Simulation summary

Calculations on HfTi3Mo2Ge4 in Amm2 (on the lattice of HfZr3Mo2Ge4) with DFT-PBEsol yield a calculated bandgap energy of 0.0 eV. With DFT-PBEsol, we obtain for PdSnS in Pca21 a calculated bandgap energy of 0.0 eV. With DFT-HSE06, we obtain for Zr5S4 in I4/m a calculated bandgap energy of 0.0 eV. Calculations on InGaAl4Se6 in Cm with BLYP+D3 yield a calculated bandgap energy of 1.8 eV. Calculations on CrCu2 in I4/mmm with BLYP yield a calculated bandgap energy of 0.0 eV. With r2SCAN+SOC, we obtain for Li2AlH5 in P4/mmm a calculated bandgap energy of 2.0 eV. Calculations on TiPt6Sn in P4/mmm with TM yield a calculated bandgap energy of 0.0 eV. With DFT-HSE06, we obtain for Lu2ScAlO6 in C2/m (+3% uniaxial strain along [010]) a calculated bandgap energy of 5.5 eV. Calculations on Ni2P in I4/mcm with DFT-r2SCAN yield a calculated bandgap energy of 0.0 eV. Experiment gives Ni2P (P-62m) a band gap of 0 eV (metallic, no gap). With vdW-DF3-opt1, we obtain for MgLi2SiS4 in Ama2 a calculated bandgap energy of 0.0 eV. Calculations on Nb4IrRhAl6 in P-3m1 with PBEsol+DMFT yield a calculated bandgap energy of 0.0 eV. With mTASK, we obtain for Rb4K8SbAsBi2 in Imm2 (at 1 GPa) a calculated bandgap energy of 3.0 eV.